DFT results

## rhombohedral FeCo₂Ni₂ (space group R3m, rhombohedral), under biaxial strain of +1.5% in the (0001) plane, other dimensions fixed
DFT-r2SCAN results
computed band gap: 0.0 eV